Calculated properties

GeSiO4 (space group Cmmm, orthorhombic) / MACE-MPA-0 (machine-learned potential) / volume: 8.9 Å³/atom